| compound | symmetry | system | theory | remark | E_form [eV] |
|---|---|---|---|---|---|
| rhombohedral Li2Ag4SnGe | R-3m | neutral antisite Li on the Ge sublattice, 32-atom host supercell, chemical potentials taken from the elemental phases | DFT-PBE | doubtful: it includes the strain energy of another functional's geometry | -0.42 |
| Ca2MgCdN2I2 | Cmm2 | neutral Mg-on-Cd antisite, 32-atom cell, from the pure elements | PET-MAD-S 1.6 (machine-learned potential) | - | -1.31 |
| monoclinic Ga2Al2SiO8 | C2/m | neutral Al-site vacancy, 26-atom host supercell, chemical potentials taken from the elemental phases | DFT-PBEsol | - | 12.63 |
| HfCo2 | Fd-3m | neutral Hf vacancy, 24-atom cell, Hf-rich | DFT-PBEsol | - | 2.47 |
| WMoSeTe3 | P3m1 | neutral Mo vacancy, 24-atom cell, from the pure elements | DFT (LDA) | doubtful: it includes the strain energy of another functional's geometry | 3.66 |
| orthorhombic TiPt3 | Cmmm | neutral Pt-site vacancy (site 2 of 2), (110) biaxial strain ε = -0.5%, 32-atom cell, Pt-rich limit | SevenNet-0 (machine-learned potential) | - | 1.35 |
| hexagonal MoSSe | P-6m2 | neutral interstitial Se, 36-atom host supercell, chemical potentials taken from the elemental phases | MACE-MPA-0 (machine-learned potential) | doubtful: it includes the strain energy of another functional's geometry | 3.23 |
| sylvanite (AuAgTe4) | - | neutral H interstitial defect, 24-atom host supercell, chemical potentials taken from the elemental phases | DFT (LDA) | doubtful: it includes the strain energy of another functional's geometry | 0.17 |
| rhombohedral GaAlSb2 | R3m | neutral antisite Ga on the Sb sublattice (next to 3 Al and 1 Ga), 28-atom host supercell, chemical potentials taken from the elemental phases | PBE+D3(BJ) | doubtful: it includes the strain energy of another functional's geometry | 1.83 |
| ZrTiN2 | P3m1 | neutral N interstitial, 36-atom cell, from the pure elements | DFT-r2SCAN | - | 2.98 |
| monoclinic AlB5As6 | Pm | neutral B-site vacancy (site 4 of 5), 24-atom host supercell, chemical potentials taken from the elemental phases | DFT-PBEsol | doubtful | 1.40 |
| trigonal Al3PAs2 | P3m1 | neutral antisite P on the Al sublattice (next to 1 As and 3 P), biaxially strained by +1.2% in the (0001) plane ({111} in cubic notation), cell of 24 atoms, elemental reference states | PET-OMat-S (machine-learned potential) | - | 2.69 |
| rhombohedral TiCrC2 | R-3m | neutral Ti-site vacancy, 28-atom host supercell, chemical potentials taken from the elemental phases | r2SCAN+rVV10 | - | 5.56 |
| pyrite-type NiAs2 | Pa-3 | neutral antisite Ni on the As sublattice, 24-atom cell, As-rich growth conditions | DFT-PBEsol | doubtful: it includes the strain energy of another functional's geometry | 2.65 |
| β-Si3N4 | - | neutral N-site vacancy (site 1 of 2), 28-atom cell, Si-rich growth conditions | DFT (LDA) | - | 3.74 |
| tetragonal Al2AsSb | P-4m2 | neutral Al-site vacancy (next to 4 As), 32-atom host supercell, chemical potentials taken from the elemental phases | SCAN | doubtful: it includes the strain energy of another functional's geometry | 3.98 |
| GaAlN2 | P3m1 | neutral N vacancy (next to 4 Al), under +1.6% of biaxial strain in the (0001) plane, 32-atom cell, from the pure elements | PET-OMat-S (machine-learned potential) | - | 4.61 |
| tetragonal SrAl4 | I4/mmm | neutral Al-site vacancy (4-fold site), 25-atom cell, Sr-rich growth conditions | PET-OMat-S (machine-learned potential) | - | 0.71 |
| MgCdI4 | - | neutral Mg-on-Cd antisite in a sheet, 36-atom cell, from the pure elements | DFT-r2SCAN | doubtful: it includes the strain energy of another functional's geometry | -1.55 |
| trigonal TaWSSe3 | P3m1 | neutral antisite S on the W sublattice, 24-atom host supercell, chemical potentials taken from the elemental phases | MS2 | doubtful: it includes the strain energy of another functional's geometry | 5.73 |
| Heusler TiNi2Al | - | neutral Ni-site vacancy, 32-atom host supercell, chemical potentials taken from the elemental phases | DFT-PBEsol | doubtful: it includes the strain energy of another functional's geometry | 1.64 |
| CdI2-type MgI2 | P-3m1 | neutral Mg-on-I antisite, 27-atom cell, I-rich | DFT (LDA) | doubtful: it includes the strain energy of another functional's geometry | 9.81 |
| trigonal Ge3Si3N8 | P3 | neutral N-site vacancy (site 3 of 8), 28-atom host supercell, chemical potentials taken from the elemental phases | DFT (LDA) | doubtful: it includes the strain energy of another functional's geometry | 6.23 |
| tetragonal AlBN2 | P-4m2 | neutral N-site vacancy, 32-atom host supercell, chemical potentials taken from the elemental phases | DFT-PBE | - | 3.95 |